{"compound": "Ti4W4C5", "space_group": "R3m", "system": "Hf substituting for Ti (3-fold site), 1 in 8", "method": "r²SCAN", "density of electronic states g(E) within roughly 0.4 eV on either side of the Fermi level [states/eV per atom]": 0.440}
{"compound": "Au8Sn2SiGeSb4", "space_group": "C2/m", "method": "HISS", "calculated bandgap [eV]": 0.00}